Calculated properties

compound & space group & case & functional & remark & result \\
\hline
WMoSTe$_{3}$ & Imm2 & - & DFT (LDA) & doubtful & direction-averaged hole mass m$_{h}$ (harmonic mean) 1.351 m_e \\
Rb$_{12}$IClBr$_{10}$ & C2/m & - & DFT-PBEsol & doubtful & direction-averaged hole mass m$_{h}$ (harmonic mean) 1.197 m_e \\
Li$_{2}$TaNbO$_{6}$ & R3 & +2.4% strain applied along the [0001] axis & DFT-PBEsol & - & direction-averaged hole mass m$_{h}$ (harmonic mean) 1.825 m_e; energy relative to the unstrained structure 3.710 meV atom⁻¹; longitudinal stress in uniaxial tension (+) or compression (−) 5.038 GPa \\
SrSc$_{2}$TiO$_{6}$ & P4/mmm & - & DFT-PBEsol & doubtful: the gap is so narrow that the bands may be inverted & direction-averaged hole mass m$_{h}$ (harmonic mean) 0.707 m_e \\
sulvanite-type Cu$_{3}$TaSe$_{4}$ & - & - & DFT-PBE & - & direction-averaged hole mass m$_{h}$ (harmonic mean) 0.657 m_e \\
K$_{2}$SnF$_{6}$ & P$\bar{3}$ & - & DFT-PBEsol & doubtful & direction-averaged hole mass m$_{h}$ (harmonic mean) 6.465 m_e \\
RbBiO$_{2}$ & R$\bar{3}$m & - & PBE+D3(BJ) & - & direction-averaged hole mass m$_{h}$ (harmonic mean) 1.835 m_e \\
Ca$_{3}$Zn$_{2}$O$_{5}$ & R$\bar{3}$m & - & DFT-PBEsol & - & direction-averaged hole mass m$_{h}$ (harmonic mean) 0.870 m_e \\